Simulation summary

Si vacancy near the SiO2/4H-SiC(11-20) interface, 0.7 Å into the 4H-SiC from interface 1, at a site bonded to 3 C + 1 O
functional: HSE
remark: one site in one model; the defect moves or rebonds away from this site
total spin magnetisation in charge state 0: 0.00 μ_B
d(C–C), shortest across the vacancy in the 0 charge state: 1.54 angstrom

layer-ordered lanthanum-substituted HfO2 in the polar oIII phase (Pca2_1, 12.5 cat.% dopant filling consecutive cation planes in turn normal to a, compensated by V_O on 3.12% of the O sublattice), stress-free, Hf28La4O62 cell, uniform polarization reversal with oxygen crossing the cation planes, through Pbcm
functional: HSE06 on r²SCAN+rVV10 geometries
remark: includes an atom's hop to another site
calculated energy gap (at the transition state): 4.94 eV

amorphous oxide with a metal composition of In:Ga:Zn = 2:1:1, In atom (bonded to 6 O; 3.93 Å from the defect) at an O vacancy (charge +2; the missing O was bonded to 2 In and 1 Ga; nearest metals In at 2.0 Å, In at 2.3 Å, Ga at 2.5 Å, In at 3.1 Å and In at 3.4 Å)
functional: HSE06 on r²SCAN geometries
remark: such values missed their lab check, which had only other elements; a learned potential made the glass; includes a lasting rearrangement of the glass
¹¹⁵In C_Q: -166 MHz

Ru2Al3 in I4/mmm, V_Al–Ar complex, the lowest of the inequivalent Al sites, Ar next to 5 Ru and 9 Al
functional: r²SCAN
lowest of the three local vibrational mode energies of Ar (host atoms fixed): 20 meV
second-lowest of the three local vibrational mode energies of Ar (host atoms fixed): 24 meV
highest vibrational mode energy ħω of Ar (host atoms fixed): 24 meV

aluminum on W sites in the tetragonal WSi2(110) / Ti-terminated TiN(111) coincidence interface, substituting on the most compressed W site, one solute atom per 0.71 nm², matched at 4:9 surface cells, rotated by 0.2°, TiN strained by 1.2% and 0.4%
functional: r²SCAN
remark: not checked against measurements; an idealized interface, with no sites tried inside the TiN
segregation energy E_seg (zero: solute substituting in bulk WSi2, negative: bound): -0.29 eV

freestanding (010)-oriented Hf0.5Zr0.5O2 thin film 6 cation layers thick, cut from the ferroelectric orthorhombic Pca2_1 phase, polar axis c, Hf and Zr in alternate planes, 2×1 cell, bare, doped with 2 N for O and 1 O vacancy per 53 Å² cell, dopants in the outermost cation layer
functional: one-shot HSE06 on r²SCAN+rVV10 orbitals and geometries
remark: not checked against measurements; the k-mesh can miss a band edge
depth of the valence band maximum below the vacuum level of the face near the dopants: 7.86 eV
IE (face away from the dopants): 8.53 eV
χ (dopant-side surface): 3.05 eV
electron affinity (EA) at the face farther from the dopants: 3.72 eV
calculated energy gap (counting any surface states): 4.81 eV

bare Ru(0001), ordered monolayer of the alkyne C12H5F17 (R-C≡CH → RCC* + ½ H2, R = 1H,1H,2H,2H-perfluorodecyl), 2.65 molecules per nm², 1 per cell
functional: rev-vdW-DF2
remark: not checked against measurements
average reaction energy per adsorbate (uncoated surface and gas as reference, negative = favourable): -3.29 eV
monolayer formation energy per unit area from the uncoated surface and the gas (negative if favourable): -8.7 eV/nm²
work function of the unfunctionalized surface: 5.35 eV

Mn on B's site in free-standing monolayer h-BN
functional: r²SCAN+rVV10 with spin–orbit coupling
remark: such values missed their lab check
(+1/0) charge transition level above the VBM: 0.58 eV
vacuum-referenced (+1/0) charge transition level: -5.46 eV
(0/−1) charge transition level above the VBM: 3.18 eV
vacuum-referenced (0/-1) charge transition level: -2.86 eV

amorphous oxide with a metal composition of In:Ga:Zn = 4:1:1, O atom (bonded to 4 In; 3.78 Å from the defect) at interstitial H (charge -1; as H on metal; nearest metals Zn at 1.7 Å, In at 1.9 Å, In at 3.1 Å, Zn at 3.2 Å and In at 3.2 Å)
functional: r²SCAN
remark: such values missed their lab check; a learned potential made the glass; usually not the lowest form at this charge
C_Q (e²qQ/h) of ¹⁷O: -3.29 MHz
electric-field-gradient (EFG) asymmetry η: 0.65

amorphous Al2O3 with 7.2 OH per nm², surface Al atom (bonded to 4 O, and to O of the adsorbate; 1.1 Å below the adsorbate-free surface's top heavy atom) beside intact adsorbed Hf(MeCp)2Me(OMe), coverage 0.45 per nm²
functional: HSE06 ΔSCF on r²SCAN+rVV10 geometries
remark: its lab check passed, but had no case like this; one small patch, and a learned potential made the glass; the surface is metastable, as it has a lower form; its calibration, in a metal, may not carry over; a bond of the surface opens
E_B(Al 2p3/2) (adsorbate-free surface E_vac = 0, calibrated to one experimental line): 79.45 eV

diamond (C), W(C) defect, charge -1, spin 1/2, about D2d symmetry, nucleus: C with 4 C at 1.52 to 1.55 Å, 3.93 Å from the atom with the most spin, mean of 4 alike
functional: HSE
A_iso(¹³C): 4.33 MHz
dipolar ¹³C hyperfine coupling constant T (A∥ = a_iso + 2T): 0.74 MHz
Voronoi spin population of the atom: 0.005 electrons
s contribution to the site's PAW-sphere spin magnetisation: 0.001 electrons
p-orbital spin population in the atom's PAW sphere: 0.002 electrons

shorted capacitor of wurtzite Al0.67Sc0.33N (0001) on Ti-ended TiN(111) and under W(110), 8 cation planes thick, ordered alloy with zigzag chains of the rarer cation, rock-salt TiN and bcc W strained to fit the film, abrupt single-domain model, polarized toward the top interface, at the interface that the polarization points away from
functional: r²SCAN+rVV10
remark: not checked against measurements; the bottom electrode is strained by up to 5.6%
interfacial separation (outermost film cations to first electrode plane): 2.46 angstrom
out-of-plane buckling of the electrode's atomic layer adjacent to the film: 0.10 angstrom
areal Bader charge density of the nearer half of the electrode: 5.88 e/nm²
avg. Bader charge, outermost film N: -2.18 e
maximum protrusion of film nitrogen beyond the film's outermost cations: 0.86 angstrom